Task: estimate the r²SCAN+rVV10 result for neutral v_Sb (site 3 of 4) in monoclinic ordered Sn0.5Ge0.5Sb2Te4 (Pm, #6) (28-atom cell).
Answer: computed largest Eg near the Fermi energy 0.256 eV and computed energy gap between occupied and unoccupied states 0.000 eV

Task: estimate the r2SCAN result for M'-LuTaO4.
Answer: computed largest Eg near the Fermi energy 4.551 eV and computed energy gap between occupied and unoccupied states 4.551 eV

Q: What does HSE06 give for Al_Zn (next to 3 S and 1 Te) in rhombohedral S2 Te1 Zn3 (R3m, #160) (1 in 12) (remark: doubtful: the run may have ended in a false, metastable or unconverged electronic or spin state)?
A: The computed largest Eg near the Fermi energy is 1.094 eV.

Q: What does HSE06 give for Ga_In in pyrochlore In2Si2O7 (1 in 8)?
A: The computed largest Eg near the Fermi energy is 3.581 eV and the computed energy gap between occupied and unoccupied states is 3.581 eV.

Task: estimate the r2SCAN result for neutral v_Cd in orthorhombic ordered Mg0.5Cd0.5S0.75Se0.25 (Cmmm, #65) (32-atom cell).
Answer: computed largest Eg near the Fermi energy 1.210 eV and computed energy gap between occupied and unoccupied states 0.000 eV

Task: estimate the DD-PBE0 result for Mg_In (site 4 of 4) in triclinic In2 O5 Si1 (P-1, #2) (1 in 8).
Answer: computed largest Eg near the Fermi energy 3.933 eV, computed energy gap between occupied and unoccupied states 1.253 eV, net spin magnetization integrated over the cell 1 μ_B and maximum local spin moment 0.582 μ_B

Task: estimate the r²SCAN+rVV10 result for InAl5As5Sb (Pm).
Answer: computed largest Eg near the Fermi energy 1.075 eV and computed energy gap between occupied and unoccupied states 1.075 eV

Task: estimate the PBEsol result for Pb substituting for Sn in AgInSnTe4 (I-4) (1 in 5).
Answer: computed largest Eg near the Fermi energy 0.216 eV and computed energy gap between occupied and unoccupied states 0.216 eV